Calculated properties

With vdW-DF-C09, we obtain for Ga2InAsSb2 (space group Imm2) a formation energy from the elements of -0.12 eV atom⁻¹.